First-principles data

A surface W atom (bonded to H and 10 W, and to C and Si of the adsorbate; 0.1 Å above the adsorbate-free surface's top heavy atom; one of 2 alike) beside reacted SiMe3Cl (split into C3H9Si (on W) and Cl (on W)) on bare W(110) (coverage 0.88 per nm²) was studied in RPBE ΔSCF on r2SCAN+rVV10 geometries (remark: its lab check passed, but had no case like this; other products may be lower), where its BE(W 4f7/2) relative to the Fermi edge with single-line experimental calibration equals 31.33 eV and its binding energy offset of the tungsten 4f7/2 photoemission peak from the substrate's own peak equals -0.07 eV.